Computed values

| Compound | Method | Remark | Reaction Gibbs free energy at 298 K and 1 bar [kJ/mol] |
|---|---|---|---|
| gas-phase reaction InMe2(StBu) → InMe2(SH) + Me2C=CH2 | ωB97M-V//PBE0-D3(BJ) | not checked against measurements | 7 |